* H interstitial in 3:1:2 (In:Hf:Zn) amorphous In-Hf-Zn oxide, 145-atom sample no. 6: r²SCAN (remark: a learned potential made the glass; not checked against measurements) mean energy over all O sites, relative to the most stable form found (charge +1) 1.20 eV, standard deviation of the energy over all O sites (charge +1) 0.43 eV
* H at an interstitial site in amorphous In-Hf oxide (In:Hf = 5:1 at. ratio), 155-atom sample no. 4: r²SCAN (remark: a learned potential made the glass; not checked against measurements) mean energy over all O sites, relative to the most stable form found (charge +1) 0.87 eV, standard deviation of the energy over all O sites (charge +1) 0.39 eV